Compound & Symmetry & Theory & Result \\
\hline
SrPdIn$_4$ & Cmcm & r2SCAN & CIE 1976 lightness 87; redness (a*) 1; CIELAB yellow-blue coordinate b* 4; chroma C* 4 \\
FrBCl$_4$ & Pmn2$_1$ & HSE06 & calculated E$_g$ 6.79 eV \\